Within HISS, a titanium vacancy in anatase titania (I4₁/amd, #141) (spin-polarized, total moment 0 μB at charge state -2 and 1 μB at charge state -3, not the lowest-energy structure but a metastable one at charge state -2) (remark: one charge is never the lowest (negative U); a lower electronic state was found; from an extrapolated curve; such values missed their lab check) is found to have a Franck–Condon relaxation energy in charge state -3 after a vertical transition from charge state -2 of 4.95 eV.
Ni on B's site in cubic BAs (F-43m) (net spin 3 μB at charge 0 and 2 μB at charge -1) was studied in hybrid DFT (HSE06) (remark: such values missed their lab check), where its Franck–Condon relaxation energy in charge state 0 after a vertical transition from charge state -1 equals 0.16 eV, its Huang–Rhys factor in charge state 0, starting from the geometry of charge state -1 equals 8.8, its 1D effective phonon energy ħΩ, charge 0, 0/-1 CCD equals 19 meV, its Franck–Condon relaxation energy in charge state -1 after a vertical transition from charge state 0 equals 0.16 eV, its Huang–Rhys factor in charge state -1, starting from the geometry of charge state 0 equals 8.7 and its 1D effective phonon energy ħΩ, charge -1, 0/-1 CCD equals 18 meV.